When a (10-10)-oriented surface of silver aluminium diselenide (AgAlSe2) [R-3m] (film thickness 6.4 Å) is calculated with r2SCAN meta-GGA, the ionization energy is 4.8 eV.

When the (010) KGeF2Cl surface [P21/m] (film thickness 5.9 Å) is calculated with DFT (PBEsol), the ionization energy is 5.9 eV.

When a two-dimensional crystal of Sn4PtS9Se [Cm] (1 layer thick) is calculated with HSE06+D3(BJ) (remark: doubtful), the ionization energy is 7.1 eV.

We ran HSE06 hybrid DFT on a (100)-oriented surface of scandium sesquitelluride (Sc2Te3) [Fddd] (film thickness 4.1 Å) and found that its ionization energy is 5.5 eV.

We ran HSE06 hybrid DFT on the (110) surface of KAuC2 [P4/mmm] (12.0 Å film) and found that its ionization energy is 5.6 eV.

When a (001)-oriented surface of chromous bromide (CrBr2) [P42/mnm] (film thickness 7.5 Å) is calculated with r2SCAN+rVV10, the ionization energy is 5.4 eV.

We ran PBEsol+D3 on the (11-20) RbNaHg2Br6 surface [R-3] (film thickness 7.1 Å) (remark: doubtful: the cells may differ in a second way, such as a distortion that only some of them made, so their differences needn't come from the stated change) and found that its ionization energy is 6.6 eV.

When the (001) surface of PbTe2 [Pa-3] (15.3 Å film) is calculated with HSE06 hybrid DFT, the ionization energy is 4.6 eV.